DFT results

PbFCl-type SmOCl by r2SCAN+rVV10 => modulus of rigidity (G) 44 GPa, Young's modulus (Y) 114 GPa
SrCdBi2 (space group I4/mmm, No. 139) by DFT (r2SCAN) => cell volume per atom 32 Å3/atom
Cs3GdCu2S4 (space group R-3m, No. 166) by DFT (r2SCAN) => ΔEf -1.3 eV/atom
Ni2MnGe (space group Pmmn, No. 59) by DFT (r2SCAN) => cell volume per atom 12 Å3/atom